r2SCAN predicts that BaS8 in C2, No. 5 (element: Ba) has a lowest frequency by r2SCAN among the optical phonons at the zone's centre and the waves that double the cell of 14 cm⁻¹.